formula  symmetry  theory  atomic volume [Å³/atom]
RhPdPt  P3m1  r²SCAN  14.7